Computed values

At the r²SCAN level, the (113) symmetric tilt boundary with tilt axis [1-10] in C11b WSi$_{2}$ shows a shortest Si-Si distance of 2.31 Å, a shortest Si-W distance of 2.50 Å and a shortest W-W distance of 2.51 Å.